Calculated properties

When an Au interstitial in α-quartz SiO2 (spin-1/2 center with charge +2 and roughly C2 symmetry) is calculated with HSE06, the summed spin population Σρ(Au) is 0.60 electrons, the summed spin population Σρ(O) is 0.40 electrons and the summed spin population Σρ(Si) is 0.00 electrons.
We ran PBE0-D3(BJ)//ωB97X-D3(BJ) on the reaction GaFBr2(g) → GaFBr(g) + Br(g) (remark: not checked against measurements) and found that its dissociation energy at 0 K is 3.48 eV.
When Cd on Ga's site next to interstitial H in wurtzite GaN (P63mc) (charge 0, Cs symmetry, atom: the defect's H, with 1 N as neighbours) is calculated with r²SCAN, the on-site force constant along the stiffest axis (all other atoms fixed) is 38.1 eV/Å², the second-largest eigenvalue of the single-atom Hessian (all other atoms frozen) is 3.78 eV/Å², the on-site force constant along the softest direction (all other atoms fixed) is 3.47 eV/Å² and the harmonic zero-point energy difference (H minus D) is 92 meV.
We ran transition-state theory on optB88-vdW//r2SCAN+rVV10 on the reaction N-H* + Hf(NMe2)4 → N-Hf(NMe2)3* + HNMe2 (Hf(NMe2)4 = tetrakis(dimethylamido)hafnium) at a full inhibitor layer of acetylacetone (enol) (bound by Hacac + NH2* → C5H7O2* + NH3; 3.4 per nm²) on NH2/NH-terminated amorphous Si3N4 (4.3 NH2/nm², 4.3 NH/nm²) (supercell area 1.16 nm², p_gas = 10 Pa) (remark: not checked against measurements; from a constrained structure, not a true saddle; its edge-sharing tetrahedra may be unusually reactive; one patch of a glass that a learned potential made; the slab has a lower form; with estimated vibrations) and found that its log10(k/s⁻¹) from the adsorbed state at 250 °C is -44.2.
When clean RuAl(110) with adsorbed MoOCl4 (non-dissociative adsorption, θ = 1.00 nm⁻²) is calculated with r2SCAN+rVV10 (remark: this method missed its lab check; at best metastable, as a reacted form is lower in r2SCAN+rVV10), the energy of adsorption, negative when adsorption is favorable is -4.28 eV.
When Ga-substituted rutile TiO2 (8-f.u. supercell, 2 Ga_Ti, 1 oxygen vacancy) (most stable candidate in the search, 0% biaxially strained (110) layer with Cm symmetry, rutile prototype axes with b ≥ a) is calculated with r2SCAN+rVV10 (remark: not checked against measurements; functionals disagree on whether it's polar; for one orientation of the dopants; the cell is polar, so this may be a frozen ferroelectric's response; undoped rutile TiO2 comes out much too soft; includes local shifts around the defects), the point-charge polarization with formal ionic charges is 11.9 μC cm⁻².
When thermal ALD of NbSi2 on Si-terminated NbSi2(10-12) using NbBr5, SiHCl3 and H2 in sequence (doses: 10 Pa for 2 s then 100 Pa for 10 s then 100 Pa for 10 s, with 5 s purges) is calculated with a mean-field microkinetic model on rev-vdW-DF2 (worse than guessing on published processes) (remark: this model missed its lab check; some by-products' volatility is assumed; saturation is unsure, as dense layers rebuild the surface; no growth of NbSi2, with solid Nb3Br8 favoured; that may be false, as this functional puts deposition too far uphill), the net Nb atom uptake per ALD cycle at 100 °C is 0.00 atoms/nm² and the net Si atom uptake per ALD cycle at 100 °C is 0.00 atoms/nm².
When orthorhombic Ag3Sb (Pmmn, orthorhombic) (crystal structure from r2SCAN, cell edges a, c, b in order of increasing length) is calculated with LAK, the G/A (ballistic) across (111) is 0.177 ×10¹⁵ S/m².
We ran HISS on an intact O2 molecule in the interstitial space of amorphous In–Ga–Zn oxide (In/Ga/Zn = 5/1/6) (site beside a cavity, triplet O2 when q = 0, no metal–O bond at either end) (remark: a learned potential made the glass; not checked against measurements, and a related check on crystals missed; one site in one model) and found that its transition level (2-/0) below E_c is 0.66 eV, its acceptor level (-/0) below E_c is 1.22 eV and its double acceptor level (2-/-) below E_c is 0.09 eV.
When an O atom (bonded to C, and to Hf of the surface; O-C 1.17 Å, O-surface Hf 2.49 Å; one of 2 alike) of intact adsorbed W(CO)6 on hydroxylated monoclinic HfO2(-111), with 2.3 terminal OH and 2.3 bridging OH per nm² (coverage 0.76 per nm²) is calculated with r2SCAN+rVV10 (remark: a bond of the surface opens), the height above the topmost non-hydrogen atom of the adsorbate-free surface is 0.6 angstrom.
When a free-standing (001) film of 12 cation layers cut from polar orthorhombic (Pca21) ZrO2 (polar axis c, with 1 × (OH⁻ added on the positive face and H⁺ added on the negative face) per 27 Å² cell) is calculated with one-shot HSE06 on r2SCAN+rVV10 orbitals and geometries (remark: not checked against measurements; rough, as the bare film leaves this phase), the energy of reaction of the pristine film with H2O, per charge pair formed on its faces (negative if exothermic) is -0.826 eV.
We ran scalar-relativistic MP2 on an isolated pair of neutral Li and Si atoms (lowest electronic state found, classical scattering by the repulsive part of the potential, by centre-of-mass energy) (remark: not checked against measurements) and found that its momentum-transfer cross section at 100 eV is 1.36 Å², its momentum-transfer cross section at 300 eV is 0.651 Å², its momentum-transfer cross section at 1000 eV is 0.219 Å² and its momentum-transfer cross section at 3000 eV is 0.0659 Å².